First-principles data

Formula & Space group & observed & Method & Result \\
\hline
lanthanum fluorosulfide & P6$_3$/mmc & LaSF (tetragonal PbFCl type, P4/nmm): density 5.581 g/cm³ (X-ray density) & r2SCAN meta-GGA & energy above hull 30 meV/atom; cohesive energy 6.02 eV/atom; density 5.36 g/cm³ \\
BaPtSi3 & I4mm & - & r2SCAN meta-GGA & shear modulus 58.2 GPa; Young's modulus 145 GPa; Poisson ratio 0.25; density 7.01 g/cm³; hydrostatic bulk modulus 96.2 GPa; universal anisotropy index 0.07 \\